First-principles data

We ran DFT (r2SCAN) on Ta2C in Pbcn, orthorhombic and found that its mean force-constant self-term for Ta is 296 N/m and its mean force-constant self-term for C is 296 N/m.
We ran r2SCAN+rVV10 on ZrSnF6 in P2/c, monoclinic and found that its mean force-constant self-term for Zr is 420 N/m, its mean force-constant self-term for Sn is 124 N/m and its mean force-constant self-term for F is 111 N/m.